First-principles data

With r2SCAN, we obtain for a two-dimensional crystal of chromium(III) oxychloride (space group Pmmn, No. 59) (3 layers) an IP of 6.42 eV.
With r2SCAN, we obtain for a two-dimensional crystal of ReAg2Cl6 (space group R-3, No. 148) (2 layers) a net magnetic moment μ of 0.33 Bohr magnetons per atom.
With LDA, we obtain for the (001) facet of Li2MnCoAs2 (space group P-4m2, No. 115) (6.2 Å film) (remark: doubtful: it includes the strain energy of another functional's geometry) a surface energy γ of 0.45 J m-2.
Calculations on the (11-20) facet of LiMgH3 (space group R3c, No. 161) (5.0 Å film) with r2SCAN (remark: doubtful: it includes the strain energy of another functional's geometry) yield a surface energy γ of 0.66 J m-2.
Calculations on Bi substituting for Te (site 3 of 8) in TiMo3Te8 (space group Pm) (12.5% Bi) with rSCAN yield a density of states N(E) averaged over approximately E_F ± 0.4 eV of 0.515 states/eV per atom.
Calculations on S substituting for P in MoP (space group P-6m2) (25% S) with PBE yield a density of states N(E) averaged over approximately E_F ± 0.4 eV of 0.410 states/eV per atom.
With PBEsol, we obtain for MoFe2B4 (space group Immm, No. 71) a density of states N(E) averaged over approximately E_F ± 0.2 eV of 0.536 states/eV per atom, a near-E_F spin polarization of -62.78 % and a highest spin moment of any atom of 0.690 μ_B.
With r2SCAN, we obtain for the neutral Li interstitial (Li(i)) in Ga5Al2Sb7 (space group Imm2, No. 44) (28-atom cell, from the pure elements) a formation energy of 0.17 eV.
With HSE03, we obtain for a (001)-oriented slab of cesium iodide (about 8 Å thick) a computed bandgap energy of 4.70 eV.
With rVV10, we obtain for a neutral Te vacancy in TaWSe3Te (space group P3m1) (24-atom cell) (remark: doubtful) a density of states N(E) averaged over approximately E_F ± 0.4 eV of 0.468 states/eV per atom.
Calculations on the (11-20) surface of SiGe (space group R-3m) (3.9 Å film, hydrogen-capped) with PBEsol yield an E_vac − E_CBM of 2.93 eV.
With optB86b-vdW, we obtain for the (11-20) facet of GaAlNP (space group P3m1, No. 156) (3.5 Å film) a computed bandgap energy of 2.46 eV.